## In2AgNi2, (11-20) film, about 9 Å thick, with Au for the outermost Ag
GGA-PBEsol results
remark: doubtful
density of states within about 0.2 eV of the Fermi level: 0.613 states/eV per atom

## InAg2Au3 (#59), (100)-oriented surface, 7.2 Å film
HISS results
calculated band gap: 0.00 eV

## AlFe2Si (#123), (110)-oriented surface, 3.9 Å film
MGGAC results
work function: 4.51 eV

## Zr2O2TeS (#74)
rev-vdW-DF2 results
energy of formation: -2.46 eV/atom

## Ba4Sr3Ca2 (C2/m), (010) surface, 13.3 Å film
GGA-PBEsol results
density of states within about 0.2 eV of the Fermi level: 1.386 states/eV per atom

## L12 PdCu3 (Pm-3m), Li substituting for Pd, 1 in 8
HSE06 results
density of states within about 0.4 eV of the Fermi level: 0.218 states/eV per atom

## Zn4HgSeTe4 (#8), (010)-oriented surface, 8.6 Å film
r²SCAN results
ionization energy: 5.50 eV

## NbCs2SeCl5 (#107), Br dopant on a Se site (Br_{Se}), 1 in 4
r2SCAN+D3(BJ)-ATM results
net spin moment of the cell: 1 μB
largest spin moment on one atom: 0.717 μB

## AlCoCl6 (#5), sheet, 3 layers
r2SCAN+rVV10 results
mean distance to the nearest neighbour: 2.257 Å
height between the outermost atoms: 14.07 Å
mean spacing of the layers: 5.736 Å

## Cu4Ni4Rh (#139), (001)-oriented surface, 3.5 Å film
HSE06 results
remark: doubtful
work function: 4.57 eV

## HgCu2GeS3Se (#8), In dopant on a Hg site (In_{Hg}), 1 in 4
r²SCAN results
calculated gap between filled and empty levels: 0.000 eV

## Pb (#141)
r²SCAN results
density of states within about 0.4 eV of the Fermi level: 0.548 states/eV per atom

## CaFeC (P4/nmm), (101) surface, 12.6 Å film
HSE06 results
remark: doubtful: it includes the strain energy of another functional's geometry
surface energy: 1.33 J/m2

## Ag2In2STe2Se (C2)
vdW-DF2 results
calculated band gap: 0.00 eV

## Mn3LiS4F2 (#164), Sn dopant on a Mn site (Sn_{Mn}) (next to 3 F and 3 S), 1 in 9
HISS results
net spin moment of the cell: 33 μB
largest spin moment on one atom: 4.499 μB

## B2 CuBe, (110)-oriented surface, 15.1 Å film
r²SCAN results
work function: 5.15 eV